Calculated properties

sinoite (Si2N2O), antimony interstitial, lowest-energy state along the hop path by HSE06 hybrid DFT (remark: a rival form or path lies close; not checked against measurements) => lowest principal value of the elastic dipole tensor for q = -1, E_F = E_VBM (positive = expansive) 8.0 eV, intermediate principal value of the force dipole tensor (elastic dipole, positive for dilation of the crystal) in the -1 charge state, E_F at the valence band top 12.2 eV, maximum principal elastic dipole, charge -1, E_F − E_VBM = 0 (positive for expansion) 35.9 eV
wurtzite AlN (P63mc), Li on Al's site next to Zn on Al's site, charge 0, spin 3/2, about Cs symmetry, nucleus: Al with 4 N at 1.87 to 1.89 Å, 1.89 Å from the atom with the most spin, mean of 2 alike, the lower in isotropic coupling's size of 2 such by PBEsol on HSE06 geometries (remark: the isotropic part lacks core polarization) => isotropic ²⁷Al HFCC -6.46 MHz, ²⁷Al anisotropic hyperfine constant b (A∥ = a + 2b) 0.31 MHz
amorphous indium zinc oxide with an atomic In:Zn ratio of 1:1, O atom (bonded to 2 In and 2 Zn at 1.98 to 2.20 Å), defect-free, melt-quenched sample 6 by r2SCAN with semicore states (remark: such values missed their lab check; a learned potential made the glass) => C_Q (e²qQ/h) of ¹⁷O 3.70 MHz
XeF2 on hydroxylated β-Ga2O3(010) with 5.8 nm⁻² terminal and 5.8 nm⁻² bridging OH, molecular adsorbate, areal density 0.73 nm⁻² by HSE06-D3//r2SCAN+rVV10 (remark: not checked against measurements; at best metastable, as a reacted form is lower in r2SCAN+rVV10) => electronic adsorption energy ΔE_ads, exothermic negative -0.64 eV